With PBE+D3(BJ), we obtain for 2H-stannic sulfide (at a pressure of 1 GPa) a K0 of 45 GPa. When SnS2 (P-3m1) at ambient pressure is measured, the bulk modulus is 27.9 GPa.

With DFT-r2SCAN, we obtain for fluorite-type AuGa2 (in the unit cell of PtGa2) a K0 of 134 GPa.

Calculations on α-ditantalum carbide (at a pressure of 9 GPa) with PET-OMAD-S (machine-learned potential) yield a K0 of 274 GPa.

Calculations on MgZnSe2 (P3m1) with DFT (LDA) yield a K0 of 60 GPa.

Calculations on AlB2P3 (I-4m2) with DFT-PBE yield a K0 of 124 GPa.

With DFT-PBEsol, we obtain for half-Heusler LuPtSb (F-43m) a K0 of 115 GPa.

With PET-OMAD-S (machine-learned potential), we obtain for C15 LaNi2 (Fd-3m) a K0 of 111 GPa.

With DFT-PBEsol, we obtain for Br3ClK4 (Pm-3m) a K0 of 16 GPa.